DFT results

amorphous Ga-Zn oxide (Ga:Zn = 1:1), O atom (bonded to 2 Ga and 1 Zn; 2.89 Å from the defect) at an O vacancy (charge 0; the missing O was bonded to 1 Ga and 3 Zn; nearest metals Zn at 1.6 Å, Ga at 1.6 Å, Zn at 1.8 Å, Ga at 3.0 Å and Zn at 3.0 Å) by DFT (r2SCAN) (remark: such values missed their lab check; a learned potential made the glass) -> ¹⁷O quadrupolar coupling constant C_Q 5.07 MHz, quadrupolar asymmetry 0.51
amorphous In2O3, O atom (bonded to 4 In at 2.09 to 2.39 Å), defect-free, quenched sample 6 by DFT (r2SCAN) (remark: such values missed their lab check; a learned potential made the glass) -> ¹⁷O quadrupolar coupling constant C_Q 2.60 MHz, quadrupolar asymmetry 0.86
amorphous In-Ga-Zn oxide (In:Ga:Zn = 3:2:1), O atom (bonded to 2 In, 1 Ga and 1 Zn; 2.99 Å from the defect) at an O vacancy holding one H (charge +1; as H on metal; the missing O was bonded to 1 In, 1 Ga and 1 Zn; nearest metals Ga at 1.8 Å, In at 2.1 Å, Zn at 2.3 Å, Ga at 3.1 Å and In at 3.7 Å) by HSE06 on r2SCAN geometries (remark: such values missed their lab check; a learned potential made the glass) -> ¹⁷O quadrupolar coupling constant C_Q -2.62 MHz
amorphous multicomponent oxide with In, Ga and Zn cations in a mole ratio of 3:1:1, O atom (bonded to 4 In; 2.74 Å from the defect) at an O vacancy (charge 0; the missing O was bonded to 4 In; nearest metals In at 1.9 Å, In at 2.3 Å, In at 2.6 Å, In at 2.6 Å and In at 2.8 Å) by HSE06 on r2SCAN geometries (remark: such values missed their lab check; a learned potential made the glass; it may ionize in a larger cell) -> ¹⁷O quadrupolar coupling constant C_Q 3.46 MHz